At the r²SCAN level, HgAgPTe4 in Pc shows a mean distance between the Te site and its first-shell neighbors of 2.499 angstrom.
According to r2SCAN+rVV10, MoWSnTe6 in Cm has a mean distance between the Te site and its first-shell neighbors of 2.825 angstrom.
According to r²SCAN, V2MgTe4 in C2/m has a mean distance between the Te site and its first-shell neighbors of 2.842 angstrom.